DFT results

Bi2S2Te [#8]
functional: HSEsol
computed band gap E_g: 1.2 eV

AlCrB [#10]
functional: r2SCAN
computed band gap E_g: 0.0 eV

IrK2RbH6 [#225], neutral vacant H site, supercell of 30 atoms
functional: r2SCAN
total magnetic moment per cell: 1 Bohr magnetons
largest atomic spin magnetic moment: 0.335 Bohr magnetons

Mo8WNb3 [#71], (001)-oriented surface, film 14.2 angstroms in thickness
functional: HSEsol
vacuum work function: 4.2 eV

Mn2NbHf [#225]
functional: optB88-vdW
DOS near E_F (about ±0.2 eV): 0.808 states/eV per atom
average Fermi velocity: 3.925 10⁵ m/s
spin polarization around the Fermi energy: -18.32 %
largest atomic spin magnetic moment: 0.288 Bohr magnetons

Ni5Si [#59], neutral B interstitial, supercell size: 24 atoms, chemical potential limit: Ni-rich
functional: MACE-MPA-0 (machine-learned potential)
ΔE_f: 0.4 eV

Cd3Mg2Se3Te2 [#160]
functional: HSE06
computed direct gap E_g,dir: 1.238 eV

Al2NiPtCo2 [#99], (110)-oriented surface, film 5.9 angstroms in thickness
functional: vdW-DF2
DOS near E_F (about ±0.2 eV): 0.911 states/eV per atom
spin polarization around the Fermi energy: -32.35 %
largest atomic spin magnetic moment: 1.381 Bohr magnetons